VAl3 (space group I4/mmm), D0₂₂, ideal shear in the (001)[110] system, relaxed (other stresses zero); PBEsol (remark: not checked against measurements; in r2SCAN an instability sets in before the peak); critical engineering shear strain at the stress peak 24.5 %